Simulation summary

HSE06 run on diamond (C), Auᵢ, at the energy minimum of the migration path (remark: the same calculation in r2SCAN missed its lab check) finished: V_rel (q = -1, E_F = VBM) = 25.3 Å3, defect relaxation volume in charge state -1 at E_F = E_CBM = 24.5 Å3
HSE06 run on alpha-Al₂O₃, Cl_O-V_O associate, most favourable atomic arrangement for each defect charge (remark: the pair may not be bound; not checked against measurements) finished: V_rel (q = +2, E_F = VBM) = 13.4 Å3, defect relaxation volume in charge state +2 at E_F = E_CBM = 29.9 Å3
r²SCAN run on CaSi2 (R-3m), interstitial O finished: ΔV_rel, 192-site supercell = 5.3 Å3, distance from the point-defect atom to the closest silicon atom = 1.66 angstrom, Bader charge of the O defect atom = -1.64 e
HSE06 run on zinc-blende AlAs (F-43m), vacancy of As next to interstitial H, in its lowest form at each charge (remark: not checked against measurements) finished: V_rel (q = -1, E_F = VBM) = -18.1 Å3, defect relaxation volume in charge state -1 at E_F = E_CBM = -14.8 Å3, (dE_f/dε_∥)_min over orientations, (001) biaxial strain, tension positive, q = -1, E_F = E_VBM = 89 meV/%, max. slope of formation energy vs. (001) biaxial tensile strain across orientational variants of the defect, q = -1, E_F = VBM = 90 meV/%, strain derivative of the defect formation energy for uniaxial stress along [110] (tensile strain positive), charge state -1, E_F at the VBM, minimum over defect orientations = -29 meV/%, max. dE_f/dε over orientations (uniaxial stress ∥ [110], tensile ε > 0, q = -1, E_F = E_VBM) = 117 meV/%
HSE06 run on diamond cubic Si (Fd-3m), As on Si's site next to C on Si's site, in its lowest form at each charge finished: V_rel (q = -1, E_F = VBM) = -16.5 Å3, defect relaxation volume in charge state -1 at E_F = E_CBM = -13.7 Å3, biaxial strain coefficient of the formation energy ((001) plane, tensile strain positive) in charge state -1, Fermi energy at the valence-band maximum = 127 meV/%, strain derivative of the defect formation energy for uniaxial stress along [110] (tensile strain positive), charge state -1, E_F at the VBM, minimum over defect orientations = -14 meV/%, max. dE_f/dε over orientations (uniaxial stress ∥ [110], tensile ε > 0, q = -1, E_F = E_VBM) = 133 meV/%
HSE06 run on m-HfO₂, Pd_Hf, most favourable atomic arrangement for each defect charge (remark: not checked against measurements) finished: defect relaxation volume for q = 0 = -1.8 Å3, strain derivative of the formation energy in charge state 0 under tensile biaxial strain in the (001) plane = 103 meV/%, strain derivative of the defect formation energy under uniaxial tension along [100], charge state 0 = 2 meV/%
GGA-PBEsol run on 4H-SiC (P63mc), interstitial Pd, in the lowest form on its migration path (remark: a rival form or path lies close; not checked against measurements) finished: defect relaxation volume for q = 0 = 19.5 Å3
GGA-PBEsol run on sinoite (Si₂N₂O), Mnᵢ, at the energy minimum of the migration path (remark: not checked against measurements) finished: V_rel (q = +2, E_F = VBM) = -12.4 Å3, defect relaxation volume in charge state +2 at E_F = E_CBM = 8.3 Å3
GGA-PBEsol run on α-MoSi₂ (I4/mmm), Ga_Mo (remark: not checked against measurements) finished: trace of the relaxation volume tensor = 5.1 Å3, slope of the defect formation energy versus biaxial strain in the (001) plane (tensile positive) = -204 meV/%, ∂E_form/∂ε for [100] uniaxial loading with free lateral relaxation, tensile strain positive = -76 meV/%
HSE06 run on cubic BN, V_B-Hᵢ associate, most favourable atomic arrangement for each defect charge (remark: not checked against measurements) finished: V_rel (q = -2, E_F = VBM) = 2.9 Å3, defect relaxation volume in charge state -2 at E_F = E_CBM = 1.8 Å3, biaxial strain coefficient of the formation energy ((001) plane, tensile strain positive) in charge state -2, Fermi energy at the valence-band maximum = -114 meV/%, strain derivative of the defect formation energy for uniaxial stress along [110] (tensile strain positive), charge state -2, E_F at the VBM, minimum over defect orientations = -78 meV/%, max. dE_f/dε over orientations (uniaxial stress ∥ [110], tensile ε > 0, q = -2, E_F = E_VBM) = -38 meV/%
HSE06 run on ordered Hf₀.₅Zr₀.₅O₂ (Pc), C_O-Si_Hf associate, atomically ordered alloy, global-minimum geometry for each charge state q (remark: not checked against measurements) finished: V_rel (q = +1, E_F = VBM) = 4.1 Å3, defect relaxation volume in charge state +1 at E_F = E_CBM = 5.8 Å3
r²SCAN run on W5Si3 (I4/mcm), interstitial O finished: ΔV_rel, 192-site supercell = 8.7 Å3, distance from the point-defect atom to the closest silicon atom = 1.73 angstrom, Bader charge of the O defect atom = -1.44 e
HSE06 run on monoclinic Ga₂O₃, C_O-Ti_Ga associate, most favourable atomic arrangement for each defect charge (remark: the pair may not be bound; not checked against measurements) finished: V_rel (q = +3, E_F = VBM) = 8.4 Å3, defect relaxation volume in charge state +3 at E_F = E_CBM = 30.7 Å3, biaxial strain coefficient of the formation energy ((001) plane, tensile strain positive) in charge state +3, Fermi energy at the valence-band maximum = -53 meV/%, strain derivative of the defect formation energy under uniaxial tension along [100], charge state +3, Fermi level at the VBM = 54 meV/%
r²SCAN run on α-quartz SiO2 (P3221), interstitial B, in its lowest form at each charge (remark: a doubtful state; not checked against measurements) finished: V_rel (q = +3, E_F = VBM) = -7.0 Å3, defect relaxation volume in charge state +3 at E_F = E_CBM = 37.7 Å3, biaxial strain coefficient of the formation energy ((001) plane, tensile strain positive) in charge state +3, Fermi energy at the valence-band maximum = 39 meV/%, strain derivative of the defect formation energy for uniaxial stress along [100] (tensile strain positive), charge state +3, E_F at the VBM, minimum over defect orientations = 10 meV/%, max. dE_f/dε over orientations (uniaxial stress ∥ [100], tensile ε > 0, q = +3, E_F = E_VBM) = 24 meV/%
r²SCAN run on Mo (Im-3m), vacancy of Mo (remark: the same calculation in PBEsol missed its lab check) finished: trace of the relaxation volume tensor = -6.0 Å3, slope of the defect formation energy versus biaxial strain in the (110) plane (tensile positive) = 113 meV/%, ∂E_form/∂ε for [100] uniaxial loading with free lateral relaxation, tensile strain positive = 52 meV/%
r²SCAN run on GaP, Alᵢ, at the energy minimum of the migration path (remark: a rival form or path lies close; not checked against measurements) finished: V_rel (q = +1, E_F = VBM) = 19.0 Å3, defect relaxation volume in charge state +1 at E_F = E_CBM = 15.9 Å3
DD-r²SCAN run on ZnGaInO₄ (P2/m), Ti_Ga, cation-ordered structure, lowest-energy configuration for each charge state (remark: not checked against measurements) finished: V_rel (q = +1, E_F = VBM) = 4.1 Å3, defect relaxation volume in charge state +1 at E_F = E_CBM = 7.8 Å3, biaxial strain coefficient of the formation energy ((001) plane, tensile strain positive) in charge state +1, Fermi energy at the valence-band maximum = 72 meV/%, strain derivative of the defect formation energy under uniaxial tension along [100], charge state +1, Fermi level at the VBM = 17 meV/%
r²SCAN run on c-In₂O₃, Zn_In, most favourable atomic arrangement for each defect charge (remark: not checked against measurements) finished: V_rel (q = -1, E_F = VBM) = -3.8 Å3, defect relaxation volume in charge state -1 at E_F = E_CBM = -9.2 Å3, biaxial strain coefficient of the formation energy ((001) plane, tensile strain positive) in charge state -1, Fermi energy at the valence-band maximum = 40 meV/%, strain derivative of the defect formation energy for uniaxial stress along [110] (tensile strain positive), charge state -1, E_F at the VBM, minimum over defect orientations = 10 meV/%, max. dE_f/dε over orientations (uniaxial stress ∥ [110], tensile ε > 0, q = -1, E_F = E_VBM) = 18 meV/%
r²SCAN run on Pt2Si (I4/mmm), interstitial Si, in an open site, not as a dumbbell, lowest such form found finished: ΔV_rel, 96-site supercell = 11.9 Å3, Bader charge on the interstitial Si atom = 1.44 e
DD-r²SCAN run on anatase (TiO₂), V_Ti, most favourable atomic arrangement for each defect charge (remark: a doubtful state; not checked against measurements) finished: defect relaxation volume for q = 0 = 6.7 Å3
r²SCAN run on cubic CaF₂, O_F-V_Ca associate, most favourable atomic arrangement for each defect charge (remark: not checked against measurements) finished: V_rel (q = -2, E_F = VBM) = 18.6 Å3, defect relaxation volume in charge state -2 at E_F = E_CBM = -2.9 Å3
r²SCAN run on AlN, Asᵢ, at the energy minimum of the migration path (remark: a rival form or path lies close; not checked against measurements) finished: V_rel (q = -1, E_F = VBM) = 24.0 Å3, defect relaxation volume in charge state -1 at E_F = E_CBM = 17.2 Å3
r²SCAN run on Ta₂Si (I4/mcm), V_Si finished: ΔV_rel, 192-site supercell = -6.4 Å3, distance from the vacancy to the nearest Si atom = 2.49 angstrom
DD-r²SCAN run on hexagonal La₂O₃ (P3̄m1), N_O, most favourable atomic arrangement for each defect charge (remark: not checked against measurements) finished: V_rel (q = -1, E_F = VBM) = 3.0 Å3, defect relaxation volume in charge state -1 at E_F = E_CBM = 2.5 Å3, biaxial strain coefficient of the formation energy ((001) plane, tensile strain positive) in charge state -1, Fermi energy at the valence-band maximum = -79 meV/%, strain derivative of the defect formation energy under uniaxial tension along [100], charge state -1, Fermi level at the VBM = -15 meV/%
r²SCAN run on β-Si3N4 (P63/m), interstitial Pd, in the lowest form on its migration path (remark: not checked against measurements) finished: defect relaxation volume for q = 0 = 3.1 Å3
HSE06 run on tetragonal GeO₂, Nᵢ, at the energy minimum of the migration path (remark: not checked against measurements) finished: V_rel (q = +1, E_F = VBM) = 12.1 Å3, defect relaxation volume in charge state +1 at E_F = E_CBM = 20.6 Å3
GGA-PBEsol run on fcc Ir (Fm-3m), Pt on Ir's site next to a vacancy of Ir, in the lowest form on its migration path (remark: this method missed its lab check) finished: trace of the relaxation volume tensor = -4.3 Å3
r²SCAN run on Mo₃Si (Pm3̄n), oxygen displaced off-center from the silicon lattice site finished: ΔV_rel, 216-site supercell = 0.9 Å3, distance from the point-defect atom to the closest molybdenum atom = 2.02 angstrom, off-center displacement of the O defect atom = 1.00 angstrom, Bader charge of the O defect atom = -1.13 e
r²SCAN run on rock-salt TaC (Fm-3m), Mo on Ta's site (remark: not checked against measurements) finished: trace of the relaxation volume tensor = -1.3 Å3, slope of the defect formation energy versus biaxial strain in the (001) plane (tensile positive) = 43 meV/%, ∂E_form/∂ε for [100] uniaxial loading with free lateral relaxation, tensile strain positive = 18 meV/%
r²SCAN run on Ag (Fm3̄m), Clᵢ finished: ΔV_rel, 216-site supercell = 38.9 Å3, distance from the point-defect atom to the closest silver atom = 2.50 angstrom, Bader charge of the Cl defect atom = -0.58 e
GGA-PBEsol run on bcc Ta, Mg_Ta-V_Ta associate, at the energy minimum of the migration path (remark: a rival form or path lies close; this method missed its lab check) finished: trace of the relaxation volume tensor = -6.1 Å3
RPBE run on Nb, Zn_Nb (remark: the same calculation in PBEsol missed its lab check) finished: trace of the relaxation volume tensor = -3.1 Å3, slope of the defect formation energy versus biaxial strain in the (110) plane (tensile positive) = 16 meV/%, ∂E_form/∂ε for [100] uniaxial loading with free lateral relaxation, tensile strain positive = 9 meV/%